{"formula": "Si(111), with one H on each top Si atom", "case": "etch step (*Si)3Si(NH2) + H2O(g) → (*Si)2Si(NH2)(OH) + *SiH (H2O breaking the Si-Si back bond), 1.15 nm² cell", "xc": "rev-vdW-DF2//r²SCAN+rVV10", "remark": "r2SCAN+rVV10 missed its lab check on barriers", "activation barrier (from the adsorbed state) [eV]": 1.90, "transition-state energy (relative to the separated reactants) [eV]": 1.62, "reverse barrier [eV]": 1.57}
{"formula": "SiOCH, modeled as methylated amorphous SiO₂ with 2.8 Si-CH₃ and 1.4 OH per nm²", "case": "reaction O-H* + SiH2(NEt2)2 → O-SiH2(NEt2)* + HNEt2 (SiH2(NEt2)2 = bis(diethylamino)silane), simulation cell cross-section 1.45 nm²", "xc": "r²SCAN+rVV10", "remark": "this method missed its lab check on barriers; a higher saddle may lie on the way; one patch of a glass that a learned potential made; the slab may have a lower form", "activation barrier (from the adsorbed state) [eV]": 0.44, "transition-state energy (relative to the separated reactants) [eV]": -0.59}